[r2SCAN+SOC] tetragonal AgGa2Pt2 [P4/mbm, no. 127], neutral missing Pt atom, 30-atom cell: density of states within about 0.4 eV of the Fermi energy = 0.244 states/eV per atom
[AM05] orthorhombic InS2Sc4 [Cmcm, no. 63], neutral missing Sc atom (10-fold site), 28-atom cell, from the pure elements (remark: doubtful: it includes the strain energy of another functional's geometry): formation enthalpy = 2.34 eV
[HISS] H2INa3, (100) film, about 9 Å thick (on the ordered crystal's own axes), with Ag for the outermost Na: computed direct band gap = 3.934 eV
[r2SCAN meta-GGA] cubic Ni4PdSc [F-43m, no. 216], Y substituting for Sc, 1 in 4: unit cell dimension a = 6.746 Å, average bond length at the dopant site (16 nearest neighbors) = 2.862 Å, change in average atomic volume = 1.803 %
[r2SCAN+D3(BJ)-ATM] hexagonal BiCaCu(10-10) slab [P-62m, no. 189], 12.4 Å film: density of states within about 0.2 eV of the Fermi energy = 0.046 states/eV per atom
[HSE06 hybrid DFT] AcCN2F [P21/m]: atomic volume = 14.7 Å3/atom
[EV93] trigonal CdPb5Se3Te3 [P3m1, no. 156], S substituting for Te (site 3 of 3), 1 in 12: computed maximum bandgap in the neighbourhood of the Fermi energy = 0.875 eV, computed HOMO-LUMO gap = 0.875 eV
[DFT-LDA] trigonal Ga3InSe2Te2 [P3m1, no. 156], neutral antisite Ga on the Te sublattice (site 1 of 4), 48-atom cell, from the pure elements (remark: doubtful: it includes the strain energy of another functional's geometry): formation enthalpy = 2.18 eV